Calculated properties

Compound, Space group, Case, Functional, Remark, Result
cubic indium phosphide, No. 216, "W dopant on an In site, neutral, 1 unpaired electron", r²SCAN + T-matrix, not checked against measurements; leaves out scattering by the defect's spin or reorientation; sensitive to a small gap between the defect's levels, "minimum resonant phonon-scattering frequency, sharp or broad, from the phase shifts δ(ω) 2.9 THz"
the gas-phase dissociative ionization e⁻ + BCl(NMe2) → BCl + NMe2⁺ (rearranged) + 2 e⁻, -, -, B2GP-PLYP-D3(BJ)//ωB97X-D3(BJ), not checked against measurements, thermochemical threshold E_th(0 K) 9.52 eV
bare Cu(110) surface, -, "reaction SiH2Cl2 → SiH2Cl* + Cl* (dissociative adsorption), 1.08 nm² cell", RPBE//r²SCAN+rVV10, not checked against measurements; other bonds change too, E(product) − E(separated reactants) -0.58 eV
a-InGaZnO4 (6.9 OH/nm²), -, "band of the bend of OH bonded to Ga and In (one mode per cell) at the reacting site before the step O-Si(SiCl3)Cl2* + H2O → O-Si(SiCl3)Cl(OH)* + HCl (earlier: Si2Cl6 binds at O-H and loses Cl as HCl; SiCl3 = trichlorosilyl), 1.2 nm² cell", DFT (PBEsol), "such values missed their lab check in r2SCAN+rVV10; one small patch, and a learned potential made the glass", vibrational frequency in the harmonic approximation 961 cm-1
bare Ru(0001), -, "band of the bend of CH bonded to two C, Pt and Ru (the 6th highest in wavenumber of 8 such; one mode per cell) at the reacting site after the step Pt(MeCp)Me3 → C9H15Pt* + H* (Pt(MeCp)Me3 dissociates at a C-H bond of the ring's methyl), 1.0 nm² cell", r²SCAN+rVV10, not checked against measurements; the product may have lower forms, out-of-plane IR intensity per cell 0.0 km/mol
zircon (ZrSiO4), -, Au dopant on a Zr site, G0W0 from r²SCAN + r²SCAN relaxation energies, "spin-orbit coupling matters here, and is left out; less sure for a partly filled d or f shell; the host's gap may be too narrow; a doubtful quasiparticle; not converged with the cell's size; not checked against measurements", (0/-) CTL above the VBM 1.79 eV
wurtzite gallium nitride, -, "B dopant on a Ga site paired with a Mn dopant on a Ga site, charge -1, spin 5/2, about C1 symmetry, nucleus: Ga with 4 N at 1.91 to 1.96 Å, 3.17 Å from the atom with the most spin, mean of 2 alike", PBEsol on HSE06 geometries, the isotropic part lacks core polarization, gallium-69 contact hyperfine constant 11.5 MHz; axial hyperfine coupling constant b of ⁶⁹Ga (with A∥ = a + 2b) 0.67 MHz
gaseous MoCl2(PMe3), -, name: dichloro(trimethylphosphine)molybdenum, G0W0@ωB97X-D3(BJ)//ωB97X-D3(BJ), not checked against measurements, "ionization energy of occupied level 13, counted from the highest, degenerate levels grouped 12.9 eV; ionization energy of occupied level 14, counted from the highest, degenerate levels grouped 14.6 eV; ionization energy of occupied level 15, counted from the highest, degenerate levels grouped 15.1 eV; ionization energy of occupied level 16, counted from the highest, degenerate levels grouped 15.8 eV; ionization energy of occupied level 17, counted from the highest, degenerate levels grouped 16.2 eV; ionization energy of occupied level 18, counted from the highest, degenerate levels grouped 18.8 eV"